We ran HSE06 ΔSCF on r2SCAN+rVV10 geometries on an F atom (bonded to Si of the surface; one of 2 alike) of reacted WF6 (split into F4W (on N) and 2 × F (on Si)) on β-Si3N4 (10-10) surface without adsorbates (coverage 0.76 per nm²) (remark: not checked against measurements; other products may be lower) and found that its F 1s core-electron binding energy shift (ΔCEBE) relative to F bound to W in an isolated WF6 molecule is -1.42 eV.
We ran r2SCAN ΔSCF on r2SCAN+rVV10 geometries on an F atom (bonded to C; F-C 1.36 Å; one of 4 alike) of intact adsorbed hexafluorobutadiene on hydroxylated monoclinic HfO2 (-111) facet with 2.3 terminal OH and 2.3 μ-OH groups per nm² (coverage 0.76 per nm²) (remark: not checked against measurements; a bond of the surface opens) and found that its F 1s core-level shift vs. the mean of the 4 F atoms bonded to C in gas-phase C4F6 is -2.58 eV, its F 1s CLS, initial-state component, relative to F bonded to C in C4F6(g), 4-atom mean is -1.30 eV and its final-state effect on the F 1s BE shift, referenced to F bonded to C in the gas-phase C4F6 molecule (average of 4 such atoms) is -1.28 eV.